Calculated properties

Calculations on a B atom (in BCl2; bonded to 2 Cl, and to O of the surface) of reacted BCl3 (split into BCl2 (on O) and Cl (on In)) on clean bixbyite In2O3(111) surface (adsorption density 0.56 nm⁻²) with HSE06 ΔSCF on r2SCAN+rVV10 geometries (remark: its lab check passed, but had no case like this; other products may be lower) yield an E_B(B 1s) (adsorbate-free surface E_vac = 0, calibrated to one experimental line) of 197.85 eV.
Calculations on V_O with added N near the a-HfO2/a-SiO2 interface (depth in a-HfO2 = 5.5 Å, relative to interface 1) with TASK (remark: one site in one model; a metastable level in HSE06; the same calculation in HSE06 missed its lab check) yield a (+1/0) charge transition level above the VBM of amorphous HfO2 of 1.22 eV.
With DFT-r2SCAN, we obtain for aluminum on the carbon site in 4H-SiC (C_k site, net magnetic moment 1 μB when the charge is +4 and 2 μB when it is +3) (remark: it has rearranged away from the named sites; the spin is unsure; a lower electronic state was found; one charge would lose its carrier to a band; such energies were too low in their lab check) a vertical emission energy for radiative electron capture at charge state +4 of 1.63 eV and a vertical hole photoionization energy of the defect in charge state +4 of 0.98 eV.
Calculations on the band of the antisymmetric N-H stretch of NH2 bonded to Hf and Si (one mode per cell) at the reacting site after the step N-H* + Hf(NEtMe)4 → N-Hf(NEtMe)3* + HNEtMe on (NH2 + H)/Si(100)-(2×1) with one pair on every dimer and all pairs oriented alike along the row (1.2 nm² per periodic cell) with rev-vdW-DF2 (remark: the product may have lower forms) yield a harmonic normal-mode frequency of 3350 cm^-1.
Calculations on CHNH* → HCN* + H* on the Al-terminated NiAl(100) surface with RPBE//rev-vdW-DF2 yield an activation energy from the adsorbed reactant of 2.05 eV.
With ωB97X-D3(BJ), we obtain for the protolysis of Zr(N(CH3)2)4 by N2H4 in the gas phase, giving Zr(N(CH3)2)3(NH2NH) and HN(CH3)2 a newly formed Zr–N bond distance in product 1 of 2.06 Å, a Mayer's bond order for the new zirconium-nitrogen bond in the first-listed product of 1.05, a Zr Hirshfeld charge (first product) of 0.65 e, a H-N distance (new bond, second product) of 1.01 Å and a H-N Mayer BO (bond formed, product 2) of 0.98.
With r2SCAN ΔSCF on r2SCAN+rVV10 geometries, we obtain for a C atom (bonded to 3 F and C; C-F 1.35 to 1.36 Å, C-C 1.49 Å) of intact adsorbed hexafluoroacetylacetone (enol) on TiN(111), with a full layer of NH in the places of the next N (coverage 1.08 per nm²) (remark: its lab check passed, but had no case like this; an idealized termination; a bond of the surface opens) a C 1s core-level binding energy (CLBE, Fermi-level reference, aligned to one measured peak) of 292.11 eV.
With optB88-vdW//rev-vdW-DF2, we obtain for the reaction Zr(MeCp)2* + H* → Zr(MeCp)* + MeCpH* on Al-terminated D023-ZrAl3(110) (MeCpH: 1-methylcyclopentadiene) (remark: the same calculation in rev-vdW-DF2 missed its lab check; the saddle is only one stage's, and another may be higher; DFT didn't follow the whole path; an earlier saddle may be higher) a ΔE‡ from the separately adsorbed reactants of 0.77 eV.
Calculations on an ordered monolayer of the phosphonic acid C6H6F9O3P (R-PO(OH)2 → RPO3H* + H*, R = 1H,1H,2H,2H-perfluorohexyl, H* on a surface anion) on unpassivated (110) face of rutile-structured SnO2 with rev-vdW-DF2 (remark: not checked against measurements; sensitive to the slab's thickness; a small difference, which magnifies errors; at one density or more, protons moved, so the layer isn't quite the equation's product) yield a reaction energy ΔE_r per molecule inserted into the monolayer (from 1.86 to 2.33 molecules/nm², negative if downhill) of -3.6 eV.
With DFT-r2SCAN, we obtain for the sulfur-fluorine pair (S_O–F_O) in monoclinic HfO2 (charge -1, on the O site with 3 Hf at 2.04 to 2.14 Å, atom: Hf with 5 O at 2.12 to 2.21 Å, 1 F at 2.36 Å and 1 S at 2.36 Å, 2.2 Å from the defect) a ground-state partial charge on hafnium from Bader analysis of 2.20 e and a shift in the QTAIM atomic charge of Hf from its value in the defect-free crystal of -0.45 e.
With rev-vdW-DF2, we obtain for NO adsorbed on Rh(111) precovered with 2.5 Me-amd per nm² (1.57 nm² cell, Me-amd: N,N'-dimethylacetamidinate) a Bader charge on the adsorbate (net) of -0.61 e, a ΔΦ (after minus before adsorption) of 0.14 eV and a harmonic ν_max of the adsorbate of 1382 cm^-1.
Calculations on an O atom (bonded to 1 In, 1 Ga and 2 Zn; 3.11 Å from the defect) at two interstitial H from a split H2 (charge 0; as one H on metal and a hydroxyl; the metals nearest to either H are In at 1.7 Å, Zn at 2.4 Å, Zn at 2.4 Å, In at 2.8 Å and Zn at 3.4 Å) in amorphous InGaZnO4 of low density (4.75 g/cm³) with LAK on r2SCAN geometries (remark: such values missed their lab check; a learned potential made the glass; the structure isn't a minimum in HSE06) yield a nuclear quadrupole coupling constant C_Q of ¹⁷O of -2.63 MHz.
With r2SCAN+rVV10 on rev-vdW-DF2 geometries, we obtain for an ordered monolayer of C6H6O (R-OH → RO* + H*, R = phenyl, H* on a surface anion) on bare (10-10)-oriented GaN surface (remark: not checked against measurements; a small difference, which magnifies errors) a reaction energy ΔE_r per molecule inserted into the monolayer (from 2.43 to 3.04 molecules/nm², negative if downhill) of -3.6 eV and a reaction energy ΔE_r per molecule inserted into the monolayer (from 3.04 to 4.06 molecules/nm², negative if downhill) of -2.2 eV.
With optB88-vdW//rev-vdW-DF2, we obtain for CH3CH(CH3)NC(CH3)N* on Al/Cu-terminated θ-CuAl2(101) (remark: the same calculation in rev-vdW-DF2 missed its lab check) an E_f [CH4(g)/NH3(g)/H2(g) reference] of 2.94 eV.
With r2SCAN+rVV10, we obtain for the Pt(111)/Pca2_1-Hf0.5Zr0.5O2(111)/Pt(111) junction in short circuit (6 cation planes thick, ordered alloy, fcc Pt strained to fit the film, abrupt single-domain model, polarization counted from cubic fluorite, with Si in place of all the outermost cations at its top interface, polarized away from the top interface, planes counted from the interface that the polarization points away from) (remark: not checked against measurements; an electrode reconstructed; the film became distorted at an interface) an average cation charge from Bader analysis in cation layer 1 of 3.17 e, an average cation charge from Bader analysis in cation layer 2 of 2.68 e, an average cation charge from Bader analysis in cation layer 3 of 2.68 e, an average cation charge from Bader analysis in cation layer 4 of 2.67 e, an average cation charge from Bader analysis in cation layer 5 of 2.67 e and an average cation charge from Bader analysis in cation layer 6 of 2.59 e.
With TASK, we obtain for an O vacancy with added N near the interface of SiO2 on the polar faces of Al0.25Ga0.75N (Al0.25Ga0.75N(0001) metal face/a-SiO2 interface 1, 1.0 Å into the SiO2) (remark: one site in one model; shallow levels aren't counted) a thermodynamically stable charge state for E_F at the Al0.25Ga0.75N valence band maximum of 2 e and a stable charge q at the Al0.25Ga0.75N conduction-band edge Fermi level position of -1 e.
Calculations on an In atom (bonded to 5 O; 2.70 Å from the defect) at an O vacancy (charge +2; the missing O was bonded to 2 In and 2 Zn; nearest metals In at 2.2 Å, Zn at 2.3 Å, Zn at 2.5 Å, In at 2.7 Å and Zn at 2.9 Å) in amorphous In-Zn-O with In:Zn = 1:1 with DFT-r2SCAN (remark: such values missed their lab check, which had only other elements; a learned potential made the glass; includes a lasting rearrangement of the glass) yield a ¹¹⁵In quadrupolar coupling constant C_Q of -156 MHz and an electric field gradient asymmetry parameter of 0.13.
With r2SCAN+rVV10, we obtain for the reaction O-H* + SnMe4 → O-SnMe3* + CH4 (first ligand exchange) on hydroxylated α-Al2O3(0001) slab carrying 15.3 bridging OH groups per square nanometre (A_cell = 1.37 nm²) a new Sn-O bond length in the product of 1.99 Å.
Calculations on boron on the nitrogen site in c-BN (charge +3, spin 1/2, about C1 symmetry, nucleus: N with 5 B at 1.58 to 1.71 Å, 1.7 Å from the atom with the most spin) with DFT-HSE06 (remark: this charge is never the stable one) yield a N_p↑ − N_p↓ in the atom's PAW sphere of 0.022 electrons.
Calculations on an O atom (bonded to 3 Ga; 2.91 Å from the defect) at an O vacancy holding one H (charge +1; as H on metal; the missing O was bonded to 3 Ga; nearest metals Ga at 1.7 Å, Ga at 1.9 Å, Ga at 2.8 Å, Ga at 2.9 Å and Ga at 3.2 Å) in Ga2O3 with an amorphous structure with LAK on r2SCAN geometries (remark: such values missed their lab check; a learned potential made the glass) yield a nuclear quadrupole coupling constant C_Q of ¹⁷O of 3.17 MHz.
With BEEF-vdW on rev-vdW-DF2 geometries, we obtain for an ordered monolayer of the silanetriol C11H27NO3Si (O-H* + R-Si(OH)3 → O-Si(OH)2R* + H2O, R = 11-aminoundecyl) on α-quartz SiO2(0001) with 9.7 geminal silanols per nm² (remark: not checked against measurements; the silanes aren't cross-linked; a small difference, which magnifies errors; at one density or more, includes a rearrangement of the surface) a reaction energy ΔE_r per molecule inserted into the monolayer (from 3.25 to 4.87 molecules/nm², negative if downhill) of -0.1 eV.
With DFT-r2SCAN, we obtain for an O atom (bonded to 1 Ga and 3 Zn; 3.19 Å from the defect) at interstitial H (charge -1; as H on metal; nearest metals Zn at 1.6 Å, Zn at 1.7 Å, Zn at 2.9 Å, Zn at 3.1 Å and Ga at 3.2 Å) in amorphous Ga-Zn-O with Ga:Zn = 1:2 (remark: such values missed their lab check; a learned potential made the glass; usually not the lowest form at this charge; the sign means little, as η is near 1) a nuclear quadrupole coupling constant C_Q of ¹⁷O of -2.40 MHz and an electric field gradient asymmetry parameter of 0.92.
With r2SCAN+rVV10, we obtain for a surface O atom (bonded to H and Zn, and to Sn of the adsorbate; 0.7 Å above the adsorbate-free surface's top heavy atom) beside the adsorbed product of the step O-H* + SnI4 → O-SnI3* + HI on hydroxylated (0001) surface of wurtzite ZnO with 5.6 bridging OH groups per nm² (adsorption density 0.92 nm⁻²) (remark: the slab has an unscreened polarization field; the product may have lower forms) an O-H bond distance of 0.97 Å, an O-Zn bond distance of 2.09 Å and an O–Sn bond length to the adsorbate of 2.06 Å.
With r2SCAN-D4//ωB97X-D3(BJ), we obtain for the gas-phase abstraction Co(EtCp)2 + OH → Co(cyclo[C(CHCH3)CHCHCHCH])(EtCp) + H2O (remark: the same calculation in ωB97M-V missed its lab check on activation energies) an enthalpic barrier at 298 K from infinitely separated reactants along the triplet reaction path of -68.8 kJ mol⁻¹.
With DFT-HSE06, we obtain for V_As close to the interface of Al2O3 and As-terminated GaAs(001) (3.6 Å into the GaAs from interface 1, the upper As-terminated (001) face of GaAs against Al2O3, at a site bonded to 4 Ga) (remark: one site in one model; a metastable level; includes a wider rearrangement of the stack; the defect moves or rebonds away from this site; this method missed its lab check; includes rebonding) a defect transition level above the valence band of GaAs for charge +1 → 0, without lattice relaxation after the transition of 1.22 eV, a lattice relaxation energy following the vertical +1 → 0 transition of 0.48 eV, a defect transition level above the valence band of GaAs for charge 0 → +1, without lattice relaxation after the transition of 0.23 eV, a lattice relaxation energy following the vertical 0 → +1 transition of 0.52 eV and a mass-weighted distortion ΔQ (+1/0) of 7.3 amu^½ Å.
With optB88-vdW//rev-vdW-DF2, we obtain for the reaction Co(iPr-amd)2* + O* → Co(CH3CH(CH2)NC(CH3)NCH(CH3)CH3)(iPr-amd)* + OH* on Co(0001) (iPr-amd: N,N'-diisopropylacetamidinate) (remark: the same calculation in rev-vdW-DF2 missed its lab check) a ΔE‡ from the separately adsorbed reactants of 1.19 eV.
With ωB97M-V/C-PCM//B3LYP-D4, we obtain for the breaking of the Hf-O bond by aqueous F⁻ in hafnium silicate modeled as the cluster Hf(OH)3-OSi(OH)3 (plus 3 explicit H2O, etchant conc. 1 M, route beginning with attachment of the incoming group to the metal) (remark: this method missed its lab check; includes the metal's uptake of water; the metal may hold too few waters; forms with a further bridge, which can be much lower, were left out) a reactant-complex free energy at 25 °C, referenced to the free reactants of -85.8 kJ mol⁻¹ and a free energy of the Hf–F bond-forming transition state TS1 relative to the isolated reactants at 25 °C of -49.9 kJ mol⁻¹.
With DFT-HSE06, we obtain for a Ga dangling bond (backed by three N) with added SH near the interface of Al2O3 on Al0.25Ga0.75N(0001) (0.8 Å into the Al0.25Ga0.75N from interface 1, the Ga face, (0001), of Al0.25Ga0.75N against Al2O3) (remark: one site in one model; the passivant also bonds to other atoms; the passivant doesn't stay bonded at the defect; the defect moves or rebonds away from this site; its depth differs with its charge) a net spin moment, q = +1 of 1 μB and a Hirshfeld spin on the main spin-bearing atom, S, q = +1 of 0.61 μB.
With DFT-r2SCAN, we obtain for silver on the zirconium site in baddeleyite (ZrO2) (charge state -3) an average net Bader charge of 3 zirconium atoms at a distance of 3.5 Å from the defect centre of 2.65 e, a Bader charge on a single O atom at 3.6 Å from the defect centre of -1.30 e and a Bader charge on a single Zr atom at 3.9 Å from the defect centre of 2.61 e.
With r2SCAN ΔSCF on r2SCAN+rVV10 geometries, we obtain for an O atom (in O2; bonded to O; accepting an H bond from N) of reacted O3 (split into O2 (on Si) and H2NO (with NH2 from the slab, with no bond to the surface)) on amorphous Si2N2O with 1.7 NH2, 3.4 OH and 3.4 NH per nm² (coverage 0.85 per nm²) (remark: its lab check passed, but had no case like this; one small patch, and a learned potential made the glass; the surface is metastable, as it has a lower form; other products may be lower) an O 1s CLS in the initial-state approximation, relative to the substrate peak of 1.33 eV.
Calculations on a 3-atom Mn cluster on Al(111) (lowest flat-lying form) with r2SCAN+rVV10 yield a minimum intra-cluster Mn-Mn bond length of 2.65 Å, a nearest-neighbour distance to surface Al of 2.53 Å, a sum of the Hirshfeld spin moments of the cluster atoms of 12.6 μB and a cluster/support interaction energy with the isolated cluster kept at its adsorbed geometry (positive for attraction) of 5.80 eV.
With binary-encounter-Bethe (BEB) theory on G0W0 levels//ωB97X-D3(BJ), we obtain for gaseous SiHBr2I (name: dibromoiodosilane) (remark: not checked against measurements) a total electron ionization cross section at 100 eV of 15.7 Å², a total electron ionization cross section at 200 eV of 11.5 Å², a total electron ionization cross section at 500 eV of 6.33 Å² and a total electron ionization cross section at 1000 eV of 3.74 Å².